| formula | space group | case | theory | remark | result |
|---|---|---|---|---|---|
| tetragonal Ca3BeN2O | P4/mmm | - | DFT-PBEsol | - | lowest optical-branch frequency at the BZ center (negative for an imaginary mode) 125.6 cm⁻¹ |
| SrRh2As2 | I4/mmm | - | MS2 | - | electronic DOS in a window of about ±0.2 eV centered on the Fermi energy 0.441 states/eV per atom |
| Ta4Nb4NiPd3 | I4mm | at 3 GPa | DFT-r2SCAN | - | relative volume change -1.438 % |
| trigonal WMoAl10 | P312 | - | DFT-HSE06 | - | formation energy -0.2 eV/atom |
| cubic ScAuZnAl | F-43m | - | DFT-HSE06 | - | electronic DOS in a window of about ±0.2 eV centered on the Fermi energy 0.252 states/eV per atom; average Fermi velocity 9.576 10⁵ m/s; modulus of rigidity (Hill average) 36.77 GPa; modulus of elasticity (Hill average) 98.99 GPa; elastic constant C11 131.4 GPa; elastic constant C12 95.06 GPa |
| monoclinic Ag2ThAu2Se4 | C2/m | - | DFT-HSE06 | doubtful: it includes the strain energy of another functional's geometry | formation energy -0.6 eV/atom |
| tetragonal Fr2GeCl4 | I4/mmm | - | DFT-r2SCAN | - | hole effective mass (harmonic mean over directions) 0.241 m0 |
| rhombohedral Ba2ScBiO6 | R-3 | - | MACE-MPA-0+D3(BJ) (machine-learned potential) | - | lowest optical-branch frequency at the BZ center (negative for an imaginary mode) 15.92 cm⁻¹ |